Computed values

A surface Ir atom (bonded to 9 Ir, and to O of the adsorbate; 1.2 Å below the adsorbate-free surface's top heavy atom; Ir-Ir 2.66 to 2.77 Å, Ir-adsorbate O 1.98 Å) beside reacted acetic acid (split into C2H3O (on Ir and O) and OH (on Ir)) on 0.25 ML O(fcc)/Ir(111)-(2×2) (coverage = 0.98/nm2) was studied in r2SCAN on r2SCAN+rVV10 geometries (remark: other products may be lower), where its Bader effective charge of iridium in the ground state equals 0.30 e and its final-state Bader charge of Ir, including the core-hole charge equals 0.11 e.